Compound  Space group  Method  Remark  top zone-centre optical mode [cm⁻¹]
rhombohedral Sb2STe2  R3m, no. 160  PBE+D3(BJ)  without LO-TO splitting  210
rhombohedral TiGePTe2  R3m, no. 160  PBE+D3(BJ)  without LO-TO splitting  291
Pb3SSeTe  P3m1  PET-MAD-S 1.6 (machine-learned potential)  without LO-TO splitting  184
rhombohedral YTaC2  R-3m, no. 166  DFT (LDA)  without LO-TO splitting  688
SrZrO2  R3m  MACE-MPA-0 (machine-learned potential)  without LO-TO splitting  475
Zr2NbC2N  P-3m1  PET-OMAD-S (machine-learned potential)  without LO-TO splitting  626
PtNiGeSi  Pmn21  SevenNet-0 (machine-learned potential)  without LO-TO splitting  374
orthorhombic HfTiN  Pmn21, no. 31  PET-OMat-S (machine-learned potential)  without LO-TO splitting  564
tetragonal HfCoNiSi2  I-4m2, no. 119  PET-OMat-S (machine-learned potential)  without LO-TO splitting  508
tetragonal RhAuPb4  I422, no. 97  PET-OMAD-S (machine-learned potential)  without LO-TO splitting  147
monoclinic FeTi2P2Cl2  Cm, no. 8  PET-OMat-S (machine-learned potential)  without LO-TO splitting  376
orthorhombic Co3Pd  Imm2, no. 44  SevenNet-0 (machine-learned potential)  without LO-TO splitting  257
rhombohedral WSiC2  R3m, no. 160  PET-OMat-S (machine-learned potential)  without LO-TO splitting  760
orthorhombic TiNbCu4  Amm2, no. 38  PET-OMAD-S (machine-learned potential)  without LO-TO splitting  261
monoclinic PtPdSe2S2  P21/c, no. 14  PET-MAD-S 1.6 (machine-learned potential)  doubtful: it relaxed to a cell whose proportions differ from the given one's by over 8%; without LO-TO splitting  441
monoclinic GaAlNP  Cm, no. 8  DFT-PBEsol  without LO-TO splitting  575
rhombohedral BaZrPI  R3m, no. 160  PET-OMat-S (machine-learned potential)  without LO-TO splitting  306
MnCoGe2  C2/m  MACE-MPA-0 (machine-learned potential)  without LO-TO splitting  251
RhCo  P-6m2  PET-OMat-S (machine-learned potential)  without LO-TO splitting  256
trigonal MgZn2S2Se  P3m1, no. 156  DFT-PBE  without LO-TO splitting  364
tetragonal BaCoNiAs2  I-4m2, no. 119  SevenNet-l3i5 (machine-learned potential)  without LO-TO splitting  221
rhombohedral Cd2AsCl  R3m, no. 160  DFT-PBEsol  without LO-TO splitting  225
trigonal CrMoCN  P3m1, no. 156  DFT-PBE  doubtful; without LO-TO splitting  688
tetragonal Pb3STe2  I4/mmm, no. 139  MACE-MPA-0 (machine-learned potential)  without LO-TO splitting  187